Simulation summary

| Crystal | Case | Method | Remark | Fermi-level-independent charge state in the band gap of amorphous InGaZn4O7 [e] |
|---|---|---|---|---|
| oxygen vacancy (V_O) close to the interface between amorphous HfO2 and amorphous InGaZn4O7 | 0.1 Å from interface 2 on the amorphous InGaZn4O7 side | HSE06 | one site in one model; shallow levels aren't counted; a lower structure may be missing | 2 |
| substitutional indium (In_Al) near the interface in an amorphous Al2O3-on-InGaZn4O7 stack, both layers amorphous | within a-Al2O3, 5.3 Å beyond interface 1, first shell of 4 O | HSE06 | one site in one model; shallow levels aren't counted | 0.00 |